Calculated properties

Compound; System; Method; Remark; Energy of substitution [eV]
andalusite (Al2SiO5); substitutional Sn on the Al site (Sn_{Al}) (5-fold site), substituted fraction x = 1/8; GGA-PBE; doubtful; 6.48